Calculations on a neutral v_{Fe} center (next to 6 Fe, 3 Nb and 3 Y) in YNb₃Fe₈ (space group P3m1, #156) (36-atom host supercell) with HSE06 hybrid DFT yield a total spin magnetic moment of the cell of 50.77 μB and a maximum local spin moment of 3.036 μB. Calculations on a neutral W vacancy in WTiSiGe3 (space group C2) (36-atom cell, from the pure elements) with PET-OMat-S (machine-learned potential) yield a defect formation energy of 1.51 eV. With BEEF-vdW, we obtain for SrNbO₃ (space group R3̄c, #167) a density of states N(E) averaged over approximately E_F ± 0.2 eV of 0.281 states/eV per atom. Calculations on Cr₃Co₅ (space group Cmmm, #65) with DFT-LDA yield a magnetic moment per atom of 0.00 μB per atom.